Simulation summary

- the reaction AlH3(N(CH3)3)* → AlH3* + N(CH3)3* on Al/Cu-terminated θ-CuAl2(101): harmonic transition-state theory on rev-vdW-DF2 (remark: this method missed its lab check on barriers; a bond is so stretched that an adsorbate may be little more than its pieces; the barrier may be far too high, as the path may not begin at the reactant's lowest pose; it probably has a faster way to split) log10 of the forward rate constant in s⁻¹ at 200 °C 7.0, log10 of the forward rate constant in s⁻¹ at 300 °C 8.2, log10 of the forward rate constant in s⁻¹ at 400 °C 9.0
- tantalum hemicarbide (Ta$_2$C) (P$\bar{3}$m1, no. 164), $\mathrm{Cl_{i}}$, competing low-energy geometry, Cl_C plus the kicked-out C in an off-lattice position, Cl coordination: 6 Ta + 1 C, d(Cl–nearest ideal C site) = 0.22 Å: r2SCAN+rVV10 on rescaled r2SCAN geometries (remark: not checked against measurements; the lowest interstitial has a host atom off its site, which may take a high barrier to reach) E − E$_{min}$, E$_{min}$ being r2SCAN's most stable Cl site (6 Ta neighbours, host C off its ideal sites), without zero-point correction 0.13 eV